Computed values

formula	symmetry	case	method	remark	result
MnCoPd3Ni3	P4mm, tetragonal	lithium-for-nickel substitution (next to 2 Co, 2 Mn, 6 Ni and 2 Pd), substituted fraction x = 1/12	r²SCAN+rVV10	doubtful: the cells may be in different spin or electronic states, so their differences needn't come from the stated change	substitution energy -0.07 eV
SrLaPt2P2	P63/mmc, hexagonal	neutral oxygen interstitial, 36-atom cell, μi = μi(pure element)	MS0	doubtful: it includes the strain energy of another functional's geometry	defect formation energy -2.86 eV
HgCoS2	R-3m, rhombohedral	-	PBEsol+DMFT	-	largest lasting moment of a d shell in the paramagnet 0.133 μB; largest instantaneous moment of a d shell 1.349 μB; mass enhancement of the quasiparticles 1.165
Sn2Si5	P1	-	DFT-PBEsol	-	density of states within about 0.4 eV of the Fermi level 0.123 states/eV per atom
MgPd3Cu2	-	(10-10) thin film, approximately 7 Å thick, {211} in cubic notation, with silver replacing the outermost copper	DFT-PBEsol	-	work function 4.65 eV
PdAuAg	-	(100) thin film, film thickness ~9 Å, plane indexed on the ordered lattice, Cd replacing the outermost Ag atoms	DFT-PBEsol	-	computed band gap 0.00 eV
Al5PSb4	I-4, tetragonal	-	SevenNet-0 (machine-learned potential)	-	shear modulus (Hill average) 19.21 GPa; Young's modulus (Hill average) 51.72 GPa; elastic constant C11 78.17 GPa; elastic constant C12 41.77 GPa; elastic constant C13 47.09 GPa; elastic constant C33 75.71 GPa
BaCoTe2O8 (100)	C2/m, monoclinic	8.4 Å thick	DFT-PBEsol	-	surface energy 0.20 J/m2